First-principles data

amorphous form of InGaZnO4, O atom (of a hydroxyl; neighbours In at 2.13 Å (which has 5 O), In at 2.17 Å (6 O); H at 0.985 Å; 0.98 Å from the defect) at an O vacancy holding two H (charge 0; as one H on metal and a hydroxyl; the missing O was bonded to 3 In; nearest metals In at 2.0 Å, In at 2.1 Å, In at 2.3 Å, Zn at 3.0 Å and Zn at 3.2 Å) | LAK ΔSCF on r2SCAN geometries (remark: a learned potential made the glass; it may ionize in a larger cell; includes a lasting rearrangement of the glass) | O 1s chemical shift in binding energy, referenced to the average of all O sites in the defect-free film: 1.23 eV